Simulation summary

LDA run on ordered Si0.25Ge0.75O2 (P2, No. 3) (remark: doubtful: it includes the strain energy of another functional's geometry) finished: mixing enthalpy with respect to Pbcn GeO2 and Pbcn SiO2 = 13.03 meV/atom